DFT results

I-copper tungsten sulfide, Cl incorporated on the S sublattice by r2SCAN+rVV10 with HSE06 band edges => 300 K emission peak width (FWHM) for capture of a VBM hole by the 0 charge state 0.26 eV
NiSrF6 (R-3m), Nd incorporated on the Sr sublattice by r2SCAN with HSE06 band edges (remark: further charges may be stable) => 300 K emission peak width (FWHM) for capture of a VBM hole by the 0 charge state 0.62 eV
yttrium scandate (YScO3) (Ibca), F incorporated on the O sublattice, site 16f at 0.11 0.15 0.87 by DFT-HSE06 => 300 K emission peak width (FWHM) for capture of a VBM hole by the 0 charge state 0.69 eV
Mg5B3O9F (Pnma), F antisite on the O site, site 8d at 0.01 0.14 0.81 by r2SCAN with HSE06 band edges => 300 K emission peak width (FWHM) for capture of a VBM hole by the -1 charge state 1.13 eV